DFT results

Calculations on rock-salt zinc monoxide ((001)-plane biaxial strain: +1%) with WC yield a theoretical smallest direct gap of 2.140 eV. As measured, unstrained ZnO (P63mc) has a band gap of 3.2 eV (bulk).
Calculations on cubic perovskite CsCaF3 [Pm-3m] with GW (G0W0@PBE) yield a theoretical smallest direct gap of 10.42 eV.